Simulation summary

| formula | space group | system | method | remark | result |
|---|---|---|---|---|---|
| ordered Mg₀.₇₅Cd₀.₂₅Te₀.₇₅S₀.₂₅ | R3m | - | rSCAN | - | volume 31.0 Å³/atom |
| ordered In₀.₂₅Ga₀.₂₅Al₀.₅N | R3m | -3.6% biaxial strain in the (0001) plane, other dimensions held | DFT (r2SCAN) | - | strain energy 47.56 meV atom⁻¹; ⟨σ_∥⟩ (tension positive) -18.82 GPa |
| LuTaN₂O | Pmc2₁ | - | MS-B86bl | doubtful: it includes the strain energy of another functional's geometry | ΔE_f -1.71 eV per atom |
| BaAl₂AgGe | I4mm | - | DFT-PBEsol | - | basal-plane ρλ 18.60 10⁻¹⁶ Ω m²; ρ_0 × λ (∥ c) 149.4 10⁻¹⁶ Ω m²; VRH Poisson's ratio 0.253; polycrystalline longitudinal elastic wave velocity v_l 4.494 km s⁻¹; polycrystalline shear wave velocity 2.586 km s⁻¹; Debye temperature from elastic constants 304.9 K |
| Pb₃Zn₂S₂Se₃ | R3m | on the lattice of Pb3Sn2S2Se3 | DFT (r2SCAN) | - | mean NN distance 2.728 Å; avg. NN distance at the Zn site (6 neighbors) 2.936 Å |
| ordered MgSe₀.₂₅Te₀.₇₅ | I-42m | - | hybrid DFT (HSE06) | - | ΔE_f -1.12 eV per atom |
| SrCu₂GeS₃Se | P1 | - | MS0 | - | ΔE_f -0.78 eV per atom |
| Al4AsP3 | Amm2 | - | DFT (r2SCAN) | - | conduction-band effective mass 0.31 mₑ |
| SrNbNO₂ | I4cm | - | hybrid DFT (HSE06) | - | ΔE_f -2.36 eV per atom |
| AgAlO₂ | Pna2₁ | +1.2% shear strain between [001] and [010] | DFT (r2SCAN) | - | strain energy 0.214 meV atom⁻¹; τ 0.451 GPa |
| HfZrTiN₃ | P-3m1 | - | r²SCAN+D3(BJ) | - | theoretical energy gap 0.00 eV |
| Y₂ScZn | P4mm | - | DFT-PBEsol | - | volume 24.6 Å³/atom |
| Lu₂InSn₃O₆ | C2/m | -3% biaxial strain in the (010) plane | N12 | - | average DOS within approximately ±0.4 eV of the Fermi level 0.130 states/eV per atom; ⟨σ_∥⟩ (tension positive) -7.105 GPa |
| In₃Ga₄SbAs₆ | Cm | - | HISS | - | conduction-band effective mass 0.05 mₑ |
| CrF₆ | R-3 | at 1 GPa | vdW-DF3-opt2 | - | theoretical min. direct gap 1.946 eV |
| Tl₃PS₃ | R3m | - | DFT-PBEsol | - | theoretical min. direct gap 0.764 eV |
| SrNi2P2 | I4/mmm | - | hybrid DFT (HSE06) | - | average DOS within approximately ±0.2 eV of the Fermi level 0.450 states/eV per atom |
| YPdZn | Cmcm | - | DFT-PBEsol | - | volume 18.9 Å³/atom |
| Al₆P₅As | C222 | - | PET-MAD-S 1.6 (machine-learned potential) | without LO-TO splitting | ω_max(Γ) 450 cm^-1 |
| Hf₂V₃Pt | R-3m | +0.75% uniaxial strain along [0001] | DFT (r2SCAN) | - | average Poisson strain -0.252 % |
| ZrGeO₄ | I4₁/a | +4.5% biaxial strain in the (001) plane, other dimensions held | DFT (r2SCAN) | - | strain energy 71.38 meV atom⁻¹; ⟨σ_∥⟩ (tension positive) 21.89 GPa |
| ordered Sn₀.₅Ge₀.₂₅Si₀.₂₅O₂ | C2/m | - | DFT-PBEsol | - | conduction-band effective mass 0.23 mₑ |
| Li₂H₄O₂BrI | Pmm2 | +1% uniaxial strain along [001], other dimensions held | DD-RSH-CAM | - | theoretical min. direct gap 6.431 eV |
| Sc6Sn2SiTe3 | C2/m | at 0.5 GPa | DFT (r2SCAN) | - | a-axis lattice constant 7.108 Å; cell parameter along the b axis 12.30 Å; lattice constant c 7.196 Å; crystal density 5.134 g/cm3; mean NN distance 2.821 Å; minimum first-shell distance around Sn 2.875 Å |
| BaPdAu2 | R-3m | - | DFT-PBEsol | - | average DOS within approximately ±0.2 eV of the Fermi level 0.488 states/eV per atom; average v_F 6.187 10⁵ m/s; VRH shear modulus G 23.09 GPa; Young's modulus E in the Hill approximation 61.55 GPa; c11 138.9 GPa; c12 61.78 GPa |
| Nb₂Ni₃Co | R-3m | - | hybrid DFT (HSE06) | without LO-TO splitting | ω_max(Γ) 398 cm^-1 |
| Ti₃Co₂Ir₃ | P-62m | -1.2% uniaxial strain along [0001] | CHGNet 0.3.0 (machine-learned potential) | - | volume 14.0 Å³/atom |
| Pt₂Al | Fm-3m | - | rSCAN | - | volume 16.1 Å³/atom |
| Y3LuGa3B | Cm | - | SG4 | - | ΔE_f -0.49 eV per atom |
| TiSiO₄ | P2/c | - | PET-OMAD-S (machine-learned potential) | - | bulk elastic modulus 254 GPa |
| Ni₇Cu | Fm-3m | on the lattice of Pd7Cu | DFT (LDA) | - | spin polarization near the Fermi level -79.79 %; largest single-site spin moment (m_max) 0.637 Bohr magnetons |
| Ir4P4TeSe3 | R3 | - | DFT-PBEsol | - | m_h* (harmonic average over directions) 0.469 mₑ; VRH shear modulus G 114.0 GPa; Young's modulus E in the Hill approximation 284.4 GPa; c11 339.1 GPa; c12 113.5 GPa |